We ran r2SCAN on Mn replacing Cu at the (101)[010] STGB in θ-CuAl2 (substituting for Cu 2.0 Å from the boundary plane, one solute atom per 0.92 nm²) (remark: not checked against measurements; a lower structure of the clean boundary exists) and found that its segregation energy relative to a substitutional site in bulk CuAl2 (negative = favorable segregation) is -0.03 eV.